DFT results

Q: What does r²SCANh give for a HfSiO₄(010) slab in No. 65 (t_film = 6.5 Å)?
A: The computed band gap is 3.5 eV.
Measurements on bulk HfSiO4 (amorphous) find a band gap of 6.0 eV.